Calculated properties

crystal; system; theory; remark; result
2×1-reconstructed Si0.5Ge0.5(100) surface, one F per dimer atom; "etch step (*Ge)2SiF2 + F(g) → (*Ge)SiF3 + *Ge• (F• breaking the Si-Ge back bond, from the Si side; once the site has reacted with 1 F2), at a site where one Si atom starts bonded to F at 1.58, F at 1.59, Ge at 2.37, Ge at 2.37 Å, 1.22 nm² cell"; r²SCAN+rVV10; "a structure isn't fully relaxed; its electronic state is in doubt; one random arrangement of the alloy"; zero-point energy correction to the reaction energy, from separated reactants to product 0.06 eV
Si(100)(2×1)-H, one H atop each dimer atom; "etch step (*Si)2Si(OH)2 + H2O2(g) → (*Si)Si(OH)3 + *Si(OH) (H2O2 breaking the Si-Si back bond; once the site has reacted with 1 H2O), 1.18 nm² cell"; r²SCAN+rVV10; -; zero-point energy correction to the reaction energy, from separated reactants to product 0.09 eV
Si(001)-(2×1), otherwise clean, 1 subsurface C atom under the site; reaction Cl* + H* → HCl(g) (recombinative desorption) at the two atoms of one dimer (Si-Cl and Si-H), 2.36 nm² cell; r²SCAN+rVV10; -; change in zero-point energy on reaction to the separated products -0.08 eV
HfO2(-111) (monoclinic, fluorinated surface, 18.3 F/nm²); "ligand transfer F* + AlCl(CH3)2 → CH3* + AlFCl(CH3), which hands CH3 to a top Hf atom (originally bonded to 5 F and 3 O; already with 2 CH3 in place of as many F), 1.31 nm² cell"; r²SCAN+rVV10; "a surface atom is also pulled from its site; the starting surface has a lower form; the surface is metastable, as it has a lower form"; zero-point energy correction to the reaction energy, from separated reactants to separated products -0.02 eV
(0001) face of alpha-quartz SiO2 bearing 9.7 fluorine atoms per square nanometer; "etch step (*O)SiF3 + HF(g) + HF(g) → *OH + HF(g) + SiF4(g) (HF breaking the last Si-O back bond, with a second HF as the proton's relay; once the site has reacted with 1 HF), 1.44 nm² cell"; r²SCAN+rVV10; -; zero-point energy correction to the reaction energy from separated reactants to separated products 0.07 eV
Si3N4 with an amorphous structure; reaction Si-N + HCl → Si-Cl + H-N of one molecule with one Si-N bond, at one 1.74 Å bond picked for a low transition state, with the attacked Si bonded to 4 N, and the leaving N to 3 Si at angles of 91° and 124° to the bond; r²SCAN+rVV10; "a learned potential made the glass; the molecule falls apart with no barrier; the attacked bond doesn't fully break"; ΔZPE of reaction (vs. free molecule + bare glass) 0.19 eV
GaN(0001), with three Cl for every four top Ga atoms; etch step *GaCl2 + *N + HF(g) + H2O(g) → *GaCl2-F + *N-H + H2O(g) (HF splitting its H-F bond over GaCl2 and N, with H2O as the proton's relay), 1.05 nm² cell; r²SCAN+rVV10; "other bonds change too; the polar slab has an unscreened field; the product isn't quite the equation's"; zero-point energy correction to the reaction energy, from separated reactants to separated products 0.13 eV
bare C54-TiSi2(001); etch step SF6(g) → 3 F (each on 1 Ti) + SF3 (on 1 Si) (SF6 breaking its S-F bond), 1.57 nm² cell; r²SCAN+rVV10; the surface is metastable, as it has a lower form; zero-point energy correction to the reaction energy, from separated reactants to product -0.16 eV